Task: estimate the PBEsol ΔSCF on r²SCAN+rVV10 geometries result for an F atom (bonded to S; one of 5 alike) of intact adsorbed SF6 on bare monoclinic HfO2(-111) (coverage 0.76 per nm²) (remark: its lab check passed, but had no case like this; less sure, as electrons probably drifted into a level that the hole pulls down).
Answer: F 1s BE (vs. E<sub>vac</sub> of the adsorbate-free surface, one-point calibration to experiment) 694.32 eV

Q: What does PBEsol ΔSCF on r²SCAN+rVV10 geometries give for an F atom (bonded to Cl; F-Cl 1.61 Å) of gaseous chlorine trifluoride (ClF3) (single molecule in vacuum)?
A: The F 1s core-electron binding energy (CEBE) relative to vacuum after calibration to a single measured line is 694.64 eV and the F 1s binding energy minus that of F bonded to H in gaseous HF is 0.33 eV.

Task: estimate the r²SCAN ΔSCF on r²SCAN+rVV10 geometries result for an F atom (bonded to C; one of 3 alike) of intact adsorbed CF3COOH on clean (100) surface of silicon with p(2×2) ordering of buckled dimers (surface coverage 0.85 nm⁻²) (remark: at best metastable, as a reacted form is lower).
Answer: F 1s BE (vs. E<sub>vac</sub> of the adsorbate-free surface, one-point calibration to experiment) 692.78 eV

Task: estimate the HSE06 ΔSCF on r²SCAN+rVV10 geometries result for an F atom (bonded to Xe, and to Al of the surface) of intact adsorbed XeF2 on bare alpha-Al<sub>2</sub>O<sub>3</sub> (0001) (surface coverage 0.73 nm⁻²) (remark: its lab check passed, but had no case like this; at best metastable, as a reacted form is lower; less sure, as electrons probably drifted into a level that the hole pulls down).
Answer: F 1s BE (vs. E<sub>vac</sub> of the adsorbate-free surface, one-point calibration to experiment) 690.95 eV